Ta25PmC26 (R-3) / r2SCAN / volume: 11.3 Å³ per atom
NbHf2N3 (I4/mmm), without spin polarization / r2SCAN / volume: 11.3 Å³ per atom
CdSrAs2 (Pnma) / r²SCAN+rVV10 / volume: 24.9 Å³ per atom
CsTbTeCl2 (Pnma) / r²SCAN+rVV10 / volume: 34.0 Å³ per atom